Task: estimate the r2SCAN result for solute Sb atoms in HfN in Fm-3m (rich limits from the elemental reference phases or the onset of spontaneous vacancy formation, neglecting secondary compound phases) (remark: this method missed its lab check).
Answer: equilibrium Ea for Hf-vacancy-assisted diffusion from the ground-state site, Hf-rich 4.99 eV, equilibrium activation energy Q for diffusion via N vacancies in the Hf-rich limit, measured from its lowest-energy site 2.81 eV, equilibrium activation energy Q for diffusion via Hf vacancies in the N-rich limit, measured from its lowest-energy site 3.90 eV and equilibrium Ea for N-vacancy-assisted diffusion from the ground-state site, N-rich 5.27 eV

Q: What does optB86b-vdW on r²SCAN geometries give for solute Co atoms in HfB2 in P6/mmm (rich limits from the elemental reference phases or the onset of spontaneous vacancy formation, neglecting secondary compound phases) (remark: the same calculation in r2SCAN missed its lab check; may not be converged with the cell's size; this route is in doubt)?
A: The equilibrium Ea for Hf-vacancy-assisted diffusion from the ground-state site, Hf-rich is 12.75 eV and the equilibrium activation energy Q for diffusion via Hf vacancies in the B-rich limit, measured from its lowest-energy site is 6.21 eV.

Q: What does r2SCAN give for solute Ni atoms in HfC in Fm-3m (rich limits from the elemental reference phases or the onset of spontaneous vacancy formation, neglecting secondary compound phases) (remark: this method missed its lab check; this route is in doubt)?
A: The equilibrium Ea for Hf-vacancy-assisted diffusion from the ground-state site, Hf-rich is 13.80 eV and the equilibrium activation energy Q for diffusion via Hf vacancies in the C-rich limit, measured from its lowest-energy site is 9.47 eV.